Bi3La2Y [P-3m1, no. 164] by r²SCAN+rVV10 -> mean Bader charge (La) 1.55 e, mean Bader charge (Y) 1.71 e, mean Bader charge (Bi) -1.60 e
IrNi3 [Pm-3m, no. 221] by r2SCAN meta-GGA -> absorption of a small sphere in water (400 to 700 nm) 11 μm²/μm³, absorption of a small sphere in water (700 to 1350 nm) 3.0 μm²/μm³